Simulation summary

SmNiGe (space group P4/nmm) | r2SCAN+U | valence energy difference E(3+) − E(2+): -0.68 eV per ion | relative volume decrease for the 2+ → 3+ valence transition: 8.3 %